Computed values

| Crystal | System | Method | Remark | Result |
|---|---|---|---|---|
| non-crystalline SiO2 with 4.1 surface OH groups per square nanometer | reaction O-H* + HfI4 → O-HfI3* + HI at a full inhibitor layer of acetic acid (bound by AcOH + OH* → C2H3O2* + H2O; 3.4 per nm²), supercell area of 1.45 nm² | rev-vdW-DF2//r2SCAN+rVV10 | not checked against measurements; a higher saddle may lie on the way; an unconfirmed saddle; one patch of a glass that a learned potential made; the slab has a lower form | E_TS − E(separated reactants) -0.41 eV; reaction barrier from the adsorbed state 0.81 eV; TS energy on the inhibited surface relative to that on the uninhibited surface, each at its best site 0.17 eV |
| gas-phase dissociative electron attachment e⁻ + Ta(NtBu)F → TaF + NtBu⁻ | - | B2GP-PLYP-D3(BJ)//ωB97X-D3(BJ) | not checked against measurements; spin-contaminated | 0 K thermochemical limit for the reaction 5.99 eV |